First-principles data

Calculations on As₄Ga₄PSb [R3m] with r2SCAN yield a D(E) averaged from about 0.2 eV below to about 0.2 eV above EF of 0.296 states/eV per atom.

With HSE06, we obtain for Y2MnS4 [Fd-3m] (+2% uniaxial strain along [001]) a net magnetic moment μ of 0.71 μB per atom.

With LDA, we obtain for C₂Ge₂Nb₃Ti [P3m1] a mean atomic volume of 13.5 A^3/atom.

With SG4, we obtain for Ta₅Ti₂ [I4/mmm] (biaxially strained by -2.4% in the (100) plane) a mean atomic volume of 17.1 A^3/atom.

With LDA, we obtain for Ba3CdO4 [Cmmm] (on the lattice of Ba3SrO4) an electron effective mass of 0.30 m_0.

Calculations on GaIn₂N₆Sc₃ [Pm] with r2SCAN yield a harmonic mean of the directional hole effective masses of 0.482 m_0, a Hill shear modulus of 115.6 GPa, a Hill-averaged Young's modulus of 289.6 GPa, a Poisson's ratio (Hill) of 0.253 and an isotropic aggregate VP of 7.508 km/s.

Calculations on Au₂NiPd₄Pt [I4/mmm] with PET-OMat-S (machine-learned potential) yield a Hill shear modulus of 42.95 GPa, a Hill-averaged Young's modulus of 118.6 GPa, a C11 of 198.5 GPa, a C12 of 145.1 GPa, a C13 of 151.8 GPa and a C33 of 199.4 GPa.

Calculations on ordered HgSe₀.₂₅S₀.₇₅ [Cmmm] (cell parameters taken from Pb₄SeS₃) with vdW-DF-cx yield a D(E) averaged from about 0.2 eV below to about 0.2 eV above EF of 0.626 states/eV per atom.

Calculations on Hf₂NbSe₃Te₃ [P3m1] with r2SCAN+rVV10 yield a formation enthalpy of -1.05 eV atom⁻¹.

Calculations on α-ThSi2-type Si₂Sr with LAK yield a D(E) averaged from about 0.2 eV below to about 0.2 eV above EF of 0.266 states/eV per atom.

Calculations on Ag₄CuIr₃ [P2/m] with PBEsol yield a mean atomic volume of 15.1 A^3/atom.

With PBEsol, we obtain for MnPtCo3Ni3 [Amm2] (+1.5% biaxial strain in the (010) plane, other dimensions held) a net magnetic moment μ of 1.29 μB per atom.